Crystal & Method & Result \\
\hline
a Σ5(310) grain boundary in W with B in hole 1, in a 2-fold cell & r²SCAN & GB segregation energy E$_{seg}$ per defect -4.62 eV; GB energy 0.0621 J/m^2; excess volume per unit area 0.402 Å; specific grain boundary resistance 1.378 fΩ m² \\
a Σ13(134) grain boundary in Mo with O in hole 3 & r2SCAN (relaxing) & GB segregation energy E$_{seg}$ per defect -1.99 eV; excess volume per unit area 0.451 Å; specific grain boundary resistance 0.9993 fΩ m² \\